Calculated properties

amorphous SiO2 with 4.1 OH/nm², reaction O-H* + HfCp(NMe2)3 → O-Hf(C5H5)(NMe2)2* + HNMe2 (HfCp(NMe2)3 = (cyclopentadienyl)tris(dimethylamido)hafnium) at a full inhibitor layer of trimethoxy(phenyl)silane (bound by SiPh(OMe)3 + H* → SiC8H11O2* + CH4O; 2.1 per nm²), 1.45 nm² cell, gas at 10 Pa; transition-state theory on ωB97M-V//r2SCAN+rVV10 (remark: not checked against measurements; an unconfirmed saddle; one patch of a glass that a learned potential made; the slab has a lower form; with estimated vibrations); Arrhenius activation energy for reaction from the adsorbed state (250 °C) 0.72 eV; log10 of the rate constant from the adsorbed state in s⁻¹ at 250 °C 1.7; log10 of the backward rate constant (s⁻¹) at 250 °C 8.9; log10 of the fraction of impinging molecules that react at 250 °C -10.1
amorphous Al2O3 with 7.2 OH/nm², reaction OH* + BuCCH → C6H9* + H2O (BuCCH = 1-hexyne), 1.11 nm² cell, gas at 10 Pa; transition-state theory on rev-vdW-DF2//r2SCAN+rVV10 (remark: this method missed its lab check on sticking probabilities; includes a surface proton's move; one patch of a glass that a learned potential made; the slab has a lower form); Arrhenius activation energy for reaction from the adsorbed state (250 °C) 1.14 eV; log10 of the rate constant from the adsorbed state in s⁻¹ at 250 °C 0.1
amorphous Si2N2O (1.7 NH2/nm², 3.4 OH/nm², 3.4 NH/nm²), reaction NH2* + BuSH → SBu* + NH3 (BuSH = butanethiol), 1.18 nm² cell, gas at 10 Pa; transition-state theory on r2SCAN+rVV10 (remark: this method missed its lab check on sticking probabilities; its edge-sharing tetrahedra may be unusually reactive; one patch of a glass that a learned potential made; the slab has a lower form); Arrhenius activation energy for reaction from the adsorbed state (250 °C) 1.22 eV; lg(A/s⁻¹) for the forward reaction of the adsorbed reactant, T = 250 °C 11.5; log10 of the rate constant from the adsorbed state in s⁻¹ at 250 °C -0.2; log10 of the backward rate constant (s⁻¹) at 250 °C 3.5; log10 of the fraction of impinging molecules that react at 250 °C -11.2
TiN(111), with a full layer of O in the places of the next N, and H on one O in three, reaction O-H* + Mo(NMe2)4 → O-Mo(NMe2)3* + HNMe2 (Mo(NMe2)4 = tetrakis(dimethylamido)molybdenum), 0.93 nm² cell, gas at 10 Pa; transition-state theory on rev-vdW-DF2//r2SCAN+rVV10 (remark: this method missed its lab check on sticking probabilities; a lower, reacted state exists; from a constrained structure, not a true saddle; with estimated vibrations); Arrhenius activation energy for reaction from the adsorbed state (250 °C) 0.22 eV; log10 of the rate constant from the adsorbed state in s⁻¹ at 250 °C 7.8; log10 of the fraction of impinging molecules that react at 250 °C -1.3
bare W(110), reaction Hf(NMe2)4 → C8H23HfN4* + H* (by C-H scission; Hf(NMe2)4 = tetrakis(dimethylamido)hafnium) at a full inhibitor layer of trimethoxy(phenyl)silane (bound by SiPh(OMe)3 → SiC9H13O3* + ½ H2; 1.3 per nm²), less one molecule per cell,, 1.48 nm² cell, gas at 10 Pa; transition-state theory on r2SCAN+rVV10 (remark: not checked against measurements; with estimated vibrations); Arrhenius activation energy for reaction from the adsorbed state (250 °C) 0.31 eV; lg(A/s⁻¹) for the forward reaction of the adsorbed reactant, T = 250 °C 13.1; log10 of the rate constant from the adsorbed state in s⁻¹ at 250 °C 10.1; log10 of the backward rate constant (s⁻¹) at 250 °C -2.1; log10 of the fraction of impinging molecules that react at 250 °C 0.0
bare Mo(110), reaction C6H6 → C6H5* + H* (by C-H scission), 1.12 nm² cell, gas at 10 Pa; transition-state theory on optB88-vdW//r2SCAN+rVV10 (remark: r2SCAN+rVV10 missed its lab check on sticking probabilities); Arrhenius activation energy for reaction from the adsorbed state (250 °C) 0.76 eV; log10 of the rate constant from the adsorbed state in s⁻¹ at 250 °C 6.1; log10 of the backward rate constant (s⁻¹) at 250 °C 5.4; log10 of the fraction of impinging molecules that react at 250 °C 0.0
amorphous Si3N4 with 4.3×10¹⁴ cm⁻² NH2 and 4.3×10¹⁴ cm⁻² NH, reaction N-H* + MoO2Cl2 → N-MoO2Cl* + HCl at a full inhibitor layer of phenol (bound by phenol → C6H5O* + H*; 1.7 per nm²), less one molecule per cell,, 1.16 nm² cell, gas at 10 Pa; transition-state theory on optB88-vdW//r2SCAN+rVV10 (remark: not checked against measurements; its edge-sharing tetrahedra may be unusually reactive; one patch of a glass that a learned potential made; the slab has a lower form; with estimated vibrations); Arrhenius activation energy for reaction from the adsorbed state (400 °C) 0.93 eV; log10 of the rate constant from the adsorbed state in s⁻¹ at 400 °C 6.3; log10 of the fraction of impinging molecules that react at 400 °C -1.7
bare Ru(0001), reaction Ru(EtCp)2 → C14H17Ru* + H* (by C-H scission; Ru(EtCp)2 = bis(ethylcyclopentadienyl)ruthenium) at a full inhibitor layer of benzotriazole (bound by benzotriazole → C6H5N3*; 1.9 per nm²), 1.57 nm² cell, gas at 10 Pa; transition-state theory on r2SCAN+rVV10 (remark: not checked against measurements; with estimated vibrations); Arrhenius activation energy for reaction from the adsorbed state (250 °C) 0.16 eV; lg(A/s⁻¹) for the forward reaction of the adsorbed reactant, T = 250 °C 12.8; log10 of the rate constant from the adsorbed state in s⁻¹ at 250 °C 11.3; log10 of the backward rate constant (s⁻¹) at 250 °C 8.4; log10 of the fraction of impinging molecules that react at 250 °C 0.0